First-principles data

The (110) surface of RhZnSb (F-43m) (4.3 Å film) was studied in DFT (LDA), where its workfunction equals 4.63 eV.

orthorhombic K$_2$SiAsP (Ima2) was studied in MACE-MPA-0+D3(BJ) (machine-learned potential), where its transverse sound velocity v$_t$ of the polycrystalline aggregate equals 2.033 km/s and its elastic Debye temperature θ$_D$ equals 225.8 K.

a monoclinic MgCd$_3$S$_3$Se(010) slab (Cm) (8.3 Å film) was studied in DFT-HSE06, where its ionisation energy equals 6.67 eV.

Within rMS-RPBEl, tetragonal Fe$_2$PdB$_2$ (P4/mbm) is found to have a magnetic moment of 0.89 Bohr magnetons per atom.

δ-MoN (P6$_3$mc) was studied in DFT-r2SCAN, where its density of states within about 0.4 eV of the Fermi energy equals 0.365 states/eV per atom.

Within PET-MAD-S 1.6 (machine-learned potential), Cd replacing Sn (Cd$_{\mathrm{Sn}}$) in trigonal Y$_3$RhPd$_2$Sn$_3$ (P31m) (1 in 9) is found to have an energy of substitution of 0.86 eV.

hexagonal Hf$_4$GaAsN$_2$ (P$\bar{6}$m2) was studied in DFT-PBEsol, where its density of states within about 0.2 eV of the Fermi energy equals 0.323 states/eV per atom, its Voigt–Reuss–Hill shear modulus equals 108.0 GPa, its VRH Young's modulus equals 269.2 GPa, its elastic stiffness coefficient c$_{11}$ equals 291.3 GPa, its elastic stiffness coefficient c$_{12}$ equals 103.0 GPa and its elastic stiffness coefficient c$_{13}$ equals 125.1 GPa.

A neutral H interstitial in YCu6Ge2 (P4/mmm) (36-atom cell, from the pure elements) was studied in DFT-PBEsol, where its formation energy E$_f$ equals 0.01 eV.

Within r2SCAN-L, Bi replacing Sn (Bi$_{\mathrm{Sn}}$) in hexagonal ZrRhSn (P$\bar{6}$2c) (1 in 12) is found to have a density of states within about 0.4 eV of the Fermi energy of 0.400 states/eV per atom.

tetragonal Cr$_3$Ru (P4/mmm) was studied in SevenNet-l3i5 (machine-learned potential) (remark: doubtful: it relaxed to a cell whose proportions differ from the given one's by over 8%), where its Voigt–Reuss–Hill shear modulus equals 58.46 GPa, its VRH Young's modulus equals 161.2 GPa, its elastic stiffness coefficient c$_{11}$ equals 274.0 GPa, its elastic stiffness coefficient c$_{12}$ equals 214.4 GPa, its elastic stiffness coefficient c$_{13}$ equals 193.5 GPa and its elastic stiffness coefficient c$_{33}$ equals 253.2 GPa.

Sb substituting for In in zinc-blende InAs (F-43m) (1 in 16) was studied in DFT-r2SCAN (remark: doubtful), where its energy of substitution equals 1.99 eV.

A sheet of W5S7Se3 (Cm) (2 layers) was studied in DFT (LDA) (remark: doubtful), where its ionisation energy equals 5.41 eV.

Within HSE06+D3, a sheet of TeSe2 (C2) (5 layers) is found to have a mean nearest-neighbour distance of 2.434 angstrom, a thickness d from the bottommost to the topmost atom of 18.16 angstrom and a mean interlayer distance of 4.100 angstrom.

Within DFT-r2SCAN, O replacing C (O$_{\mathrm{C}}$) (next to 4 Nb and 1 Ta) in trigonal TaNbC$_2$ (P$\bar{3}$m1) (6.25% O) (remark: doubtful: differences from other cells or methods may come from unequal k-meshes, smearings or other settings) is found to have a density of states within about 0.4 eV of the Fermi energy of 0.407 states/eV per atom.

body-centered cubic V was studied in DFT (LDA), where its density of states within about 0.4 eV of the Fermi energy equals 1.685 states/eV per atom.

Within PET-OMat-S (machine-learned potential), cubic TiMn$_3$Co$_4$ (Im$\bar{3}$m) is found to have a bulk modulus K of 175 GPa.